{"formula": "Co2Ni2AgAl5", "sg": "P2/m", "xc": "DFT (PBEsol)", "density of states within about 0.2 eV of the Fermi level [states/eV per atom]": 0.516}
{"formula": "Pd3SeS3Te2", "sg": "P3m1", "xc": "vdW-DF3-opt2", "density of states within about 0.2 eV of the Fermi level [states/eV per atom]": 0.471}
{"formula": "SrRh2SiGe", "sg": "P4/nmm", "xc": "WC", "remark": "doubtful", "density of states within about 0.2 eV of the Fermi level [states/eV per atom]": 0.560}
{"formula": "Pd3TeSe5", "sg": "R3", "xc": "DFT-LDA", "density of states within about 0.2 eV of the Fermi level [states/eV per atom]": 0.421}
{"formula": "Ti3Cu", "sg": "Pm-3m", "case": "+0.5% biaxial strain in the (110) plane", "xc": "WC", "density of states within about 0.2 eV of the Fermi level [states/eV per atom]": 1.663, "mean Fermi velocity [10⁵ m/s]": 1.652}
{"formula": "Ba2Pt3AgSn4", "sg": "P-4m2", "xc": "HSE06 hybrid DFT", "density of states within about 0.2 eV of the Fermi level [states/eV per atom]": 0.407}
{"formula": "Pt8Zr", "sg": "I4/mmm", "xc": "r2SCAN meta-GGA", "density of states within about 0.2 eV of the Fermi level [states/eV per atom]": 0.889}
{"formula": "AuSn4InSb4", "sg": "P2", "xc": "HSE06 hybrid DFT", "density of states within about 0.2 eV of the Fermi level [states/eV per atom]": 0.426}
{"formula": "LaCuGa", "sg": "P63/mmc", "xc": "DFT-LDA", "density of states within about 0.2 eV of the Fermi level [states/eV per atom]": 1.149}
{"formula": "La4RhAg3", "sg": "Pmm2", "case": "-0.75% (100) biaxial strain", "xc": "HSE06 hybrid DFT", "density of states within about 0.2 eV of the Fermi level [states/eV per atom]": 0.646, "energy relative to the unstrained cell [meV/atom]": 0.611, "mean in-plane stress, positive in tension [GPa]": -0.463}
{"formula": "TaSe2", "sg": "R-3m", "case": "-0.8% (0001) biaxial strain", "xc": "OFR2", "density of states within about 0.2 eV of the Fermi level [states/eV per atom]": 0.538, "mean Fermi velocity [10⁵ m/s]": 4.950}
{"formula": "Mn2NiIn3", "sg": "P4/mmm", "xc": "WC", "density of states within about 0.2 eV of the Fermi level [states/eV per atom]": 0.654, "spin polarisation near the Fermi level [%]": -11.39, "largest spin moment on one atom [μB]": 3.005}
{"formula": "V4PbC2As", "sg": "P-6m2", "case": "using the V4GaC2As cell parameters", "xc": "HSE06 hybrid DFT", "density of states within about 0.2 eV of the Fermi level [states/eV per atom]": 0.457}
{"formula": "Hf4FeIr3", "sg": "I4/mmm", "xc": "optB88-vdW", "density of states within about 0.2 eV of the Fermi level [states/eV per atom]": 0.707, "spin polarisation near the Fermi level [%]": 7.46, "largest spin moment on one atom [μB]": 1.389}
{"formula": "Nb3Te", "sg": "Pm-3n", "xc": "MS-B86bl", "density of states within about 0.2 eV of the Fermi level [states/eV per atom]": 0.506}
{"formula": "YRh2P2", "sg": "P4/nmm", "xc": "DFT (PBEsol)", "density of states within about 0.2 eV of the Fermi level [states/eV per atom]": 0.476}